DFT results

When cubic Hf3N4 in I-43d, no. 220 (-1.5% strain applied along the [110] axis) is calculated with r2SCAN meta-GGA, the ΔE vs. the undeformed cell is 2.402 meV atom⁻¹ and the uniaxial stress σ (positive in tension) is -5.003 GPa.

We ran PET-OMAD-S (machine-learned potential) on Pt2Al3 in P-3m1 (remark: without LO-TO splitting) and found that its highest Γ-point phonon frequency is 345 cm-1.

When Lu2IrNi3 in R-3m, no. 166 (cell parameters taken from Sc2IrNi3) is calculated with DFT (PBEsol), the near-Fermi-level density of states (DOS, window half-width ≈ 0.2 eV) is 0.855 states/eV per atom.

When beta-SeO2 (ε_biax = +0.8% in the (001) plane) is calculated with r2SCAN+D3(BJ), the lowest zone-centre optic mode frequency (negative when imaginary) is 43.38 cm-1.

When Rh2PdSb in I4/mmm, no. 139 is calculated with PET-MAD-S 1.6 (machine-learned potential) (remark: without LO-TO splitting), the highest Γ-point phonon frequency is 211 cm-1.

We ran HSE06 hybrid DFT on Cs3TaS2Se2 in Fmm2, no. 42 (ε_biax = +2% in the (001) plane) and found that its atomic volume is 41.3 A^3/atom.

When LaBiO2Br2 in P4mm, no. 99 is calculated with DD-r2SCANH, the computed energy band gap is 3.53 eV.

We ran r2SCAN meta-GGA on HfNbRu2N4 in P3m1 (remark: doubtful: two programs disagree under PBEsol) and found that its enthalpy of formation is -0.47 eV per atom.

When LiO in P-62m, no. 189 (+1% strain applied along the [1-100] axis) is calculated with DFT-LDA, the ΔE vs. the undeformed cell is 0.344 meV atom⁻¹ and the uniaxial stress σ (positive in tension) is 1.647 GPa.

When La2CuAl in Pmm2, no. 25 is calculated with HSE06 hybrid DFT, the near-Fermi-level density of states (DOS, window half-width ≈ 0.2 eV) is 0.542 states/eV per atom and the mean Fermi speed is 3.753 10⁵ m/s.

When Mg2ZnO3 in Cc is calculated with r2SCAN+D4, the average electronic part of the relative permittivity is 3.214 and the mean long-wavelength refractive index is 1.793.

When ZrNbSb in I4/mmm, no. 139 (ε_biax = -2% in the (100) plane) is calculated with r2SCAN meta-GGA, the near-Fermi-level density of states (DOS, window half-width ≈ 0.2 eV) is 0.500 states/eV per atom, the ΔE vs. the undeformed cell is 7.841 meV atom⁻¹ and the ⟨σ∥⟩ (tension positive) is -2.937 GPa.